At the r2SCAN+rVV10 level, the Au (111)/1L ZrS$_3$ junction shows a work per unit area to rigidly separate the interface of 0.584 J/m², a sheet-to-surface distance of 2.84 angstrom, a contact work function of 5.21 eV and a VL shift on addition of the two-dimensional layer of -0.418 eV.
According to r2SCAN+rVV10, the ZrSiTe/1L MoSe$_2$ junction has a work per unit area to rigidly separate the interface of 0.297 J/m², a sheet-to-surface distance of 3.56 angstrom, a contact work function of 4.90 eV and a VL shift on addition of the two-dimensional layer of 0.0565 eV.
At the r2SCAN+rVV10 level, the TiTe$_2$/1L α-In$_2$Se$_3$ (octahedral In down) junction shows a work per unit area to rigidly separate the interface of 0.254 J/m², a sheet-to-surface distance of 3.51 angstrom, a contact work function of 5.00 eV and a VL shift on addition of the two-dimensional layer of -1.03 eV.
At the r2SCAN+rVV10 level, the MoSi$_2$ (110)/1L PtS$_2$ junction shows a work per unit area to rigidly separate the interface of 1.25 J/m², a sheet-to-surface distance of 2.40 angstrom, a contact work function of 4.17 eV and a VL shift on addition of the two-dimensional layer of 1.07 eV.